- O1 Ta6 (#12), +2.4% (001) biaxial strain: r2SCAN lowest optical phonon at the zone centre (negative if imaginary) 103.4 cm⁻¹
- TaNb3Mo4 (Pmmm), +1.6% uniaxial strain along [010], other dimensions held: PET-OMat-S (machine-learned potential) lowest optical phonon at the zone centre (negative if imaginary) 84.57 cm⁻¹
- Ag1 In1 Mg2 O4 (#121): PBEsol lowest optical phonon at the zone centre (negative if imaginary) 63.44 cm⁻¹
- S4 Te1 Zr1 (#10): r2SCAN+D3(BJ) lowest optical phonon at the zone centre (negative if imaginary) 28.67 cm⁻¹
- CoFe7 (Fm-3m): r2SCAN (remark: doubtful) lowest optical phonon at the zone centre (negative if imaginary) 98.93 cm⁻¹
- Cu1 Ga1 I4 (#82), at 1 GPa: PBEsol lowest optical phonon at the zone centre (negative if imaginary) 44.04 cm⁻¹
- Mg1 S2 Se2 Sn3 (#166): PET-OMAD-S (machine-learned potential) lowest optical phonon at the zone centre (negative if imaginary) 44.55 cm⁻¹
- Ge1 S1 Se5 Sn2 (#156): LDA lowest optical phonon at the zone centre (negative if imaginary) 20.53 cm⁻¹
- C1 O1 Sc2 (#166): r2SCAN lowest optical phonon at the zone centre (negative if imaginary) 86.39 cm⁻¹
- CdAl2 (Fm-3m): HSE06 lowest optical phonon at the zone centre (negative if imaginary) 189.3 cm⁻¹
- Al2 As1 In3 Sb4 (#160), -1.5% (0001) biaxial strain: SevenNet-l3i5 (machine-learned potential) lowest optical phonon at the zone centre (negative if imaginary) 22.49 cm⁻¹
- In3AlSbP3 (Pmm2): rev-vdW-DF2 lowest optical phonon at the zone centre (negative if imaginary) 59.96 cm⁻¹
- As2 B1 Ga1 (#160), at 5 GPa: HSE06 lowest optical phonon at the zone centre (negative if imaginary) 88.37 cm⁻¹
- Al2 As1 Ga2 P2 Sb1 (#25): PBEsol lowest optical phonon at the zone centre (negative if imaginary) 65.45 cm⁻¹
- Ca2Rh3Ni (R-3m): PBEsol lowest optical phonon at the zone centre (negative if imaginary) 103.7 cm⁻¹
- Ti2Pt2S3Se5 (Pm), +1.5% uniaxial strain along [001]: r2SCAN+D3(BJ) lowest optical phonon at the zone centre (negative if imaginary) -64.15 cm⁻¹
- pyrite-type RuO₂: GFN1-xTB (tight binding) lowest optical phonon at the zone centre (negative if imaginary) 151.9 cm⁻¹
- Fr2 Ga2 O1 P2 (#12), in the unit cell of Fr₂Ga₂As₂O: PBEsol lowest optical phonon at the zone centre (negative if imaginary) 35.59 cm⁻¹
- CrB-type VB (Cmcm), -2.4% uniaxial strain along [010], other dimensions held: PET-OMAD-S (machine-learned potential) lowest optical phonon at the zone centre (negative if imaginary) 289.1 cm⁻¹
- La1 Ni1 O2 (#123), -2.4% (001) biaxial strain: LDA lowest optical phonon at the zone centre (negative if imaginary) 95.68 cm⁻¹
- Li6 O1 Te2 (#164): SevenNet-l3i5 (machine-learned potential) lowest optical phonon at the zone centre (negative if imaginary) 75.16 cm⁻¹
- Ca1 O6 Sb2 Sn1 (#146): PBEsol lowest optical phonon at the zone centre (negative if imaginary) 66.14 cm⁻¹, mean electronic relative permittivity 4.484, long-wavelength refractive index (mean over directions) 2.117, birefringence (extraordinary less ordinary index) -0.078
- LaCr2Si2C (P4/mmm): PBEsol lowest optical phonon at the zone centre (negative if imaginary) 165.1 cm⁻¹
- Bi1 Na1 O6 Sc2 (#146), at 8 GPa: HSE06 lowest optical phonon at the zone centre (negative if imaginary) 163.1 cm⁻¹